Calculated properties

| compound | system | theory | remark | ΔE_B(Na 1s) relative to Na_Cu (q = 0) [eV] | initial-state component of the Na 1s XPS chemical shift, referenced to sodium substituting for copper in the 0 charge state [eV] | final-state component of the Na 1s CLS (vs. Na_Cu with q = 0) [eV] |
|---|---|---|---|---|---|---|
| cuprite (Cu2O) | chlorine–sodium defect pair (Cl_O–Na_Cu), charge +1, atom: Na with 3 O at 2.14 to 2.32 Å, 1 Cl at 2.51 Å and 2 Cu at 2.61 to 2.67 Å, part of the defect | r2SCAN ΔSCF | such values missed their lab check, which had only other elements | 0.66 | 0.63 | 0.03 |